Computed values

Within LDA, TiTaAl6 (P4/mmm, tetragonal) is found to have a density of states within about 0.4 eV of the Fermi level of 0.317 states/eV per atom.